| compound | space group | system | experimental value | functional | remark | result |
|---|---|---|---|---|---|---|
| ScInO3 | R3c | - | - | DFT-PBE | - | volume 12.7 Å³ per atom |
| gold (Au) | Fm-3m, No. 225 | - | C44 42 GPa (fcc), Poisson's ratio 0.42 (fcc), longitudinal speed of sound 3240 m/s, or 3.24 km/s (293 K, hard drawn), transverse speed of sound 1.2 km/s (approximate), Debye temperature 165 K (fcc, 0 K, calorimetric) | DFT-PBEsol | - | elastic constant C44 36.67 GPa; Poisson's ratio (Hill average) 0.433; longitudinal speed of sound in a polycrystal 3.294 km/s; transverse speed of sound in a polycrystal 1.133 km/s; elastic Debye temperature 149.2 K |
| ordered Sn0.2Si0.8C | I-4m2, No. 119 | - | - | DFT-PBE | - | lowest optical phonon at the zone centre (negative if imaginary) 139.0 cm⁻¹ |
| CdO2Sn | P4/nmm, No. 129 | - | - | PBE+D3 | doubtful: it includes the strain energy of another functional's geometry | formation energy -0.98 eV per atom |
| LiI | Fm-3m | - | Poisson's ratio 0.262 (NaCl structure, polycrystal, 298 K, Voigt-Reuss-Hill average of single-crystal constants, from single-crystal elastic constants), longitudinal speed of sound 2.85 km/s (298 K), transverse speed of sound 1.609 km/s (NaCl structure, polycrystal, derived from elastic constants and density, VRH average), Debye temperature 176 K (from elastic constants) | DFT-PBEsol | - | Poisson's ratio (Hill average) 0.229; longitudinal speed of sound in a polycrystal 3.170 km/s; transverse speed of sound in a polycrystal 1.879 km/s; elastic Debye temperature 210.0 K |
| SrCd2As2 | P-3m1 | +2.4% biaxial strain in the (0001) plane | - | r2SCAN+D3(BJ) | - | calculated band gap 0.62 eV |
| CuAu-ordered Ga2SbAs | P-4m2 | - | - | AM05 | - | lowest optical phonon at the zone centre (negative if imaginary) 60.58 cm⁻¹ |
| WSiC2 | P3m1 | - | - | PET-OMat-S (machine-learned potential) | - | bulk modulus 221 GPa |
| calcium zirconium oxide (CaZrO3) | P4mm, No. 99 | - | - | DFT (LDA) | - | calculated band gap 3.23 eV |
| Cd3SeTe2 | P3m1, No. 156 | +1% uniaxial strain along [1-100], other dimensions held | - | PET-MAD-S 1.6 (machine-learned potential) | - | energy relative to the unstrained cell 0.572 meV/atom; uniaxial stress, positive in tension 0.570 GPa |
| ordered Ge0.5Si2.5N4 | Pm, No. 6 | -2% biaxial strain in the (001) plane | - | GFN1-xTB (tight binding) | - | energy relative to the unstrained cell 9.487 meV/atom; mean in-plane stress, positive in tension -6.670 GPa |
| AuLi4 | R-3m, No. 166 | - | - | DFT-PBEsol | - | volume 17.4 Å³ per atom |